Computed values

Ga_As substitutional defect near the Al₂O₃/In₀.₅Ga₀.₅As(110) interface, d = 3.1 Å from interface 1 on the In₀.₅Ga₀.₅As side, upper In₀.₅Ga₀.₅As (110) face contacting Al₂O₃, 2×Ga + 2×In coordination by TASK (remark: one site in one model; a metastable level in HSE06; the same calculation in HSE06 missed its lab check) → transition level above valence band of In0.5Ga0.5As (0/-1) 0.75 eV, transition level above valence band of In0.5Ga0.5As (-1/-2) 0.70 eV